Computed values

At the r2SCAN level, Ge2IrRuY2 (Pmc2_1) shows a principal EFG component V_zz at the Ir site of 8.34 ×10²¹ V/m² and an electric field gradient asymmetry η at the iridium nucleus of 0.33.
According to HSE06, Cl10CoW2 (Cc) has a maximum absolute local magnetic moment on Co (atomic-sphere integration) of 2.63 μB and a maximum absolute local magnetic moment on W (atomic-sphere integration) of 1.76 μB.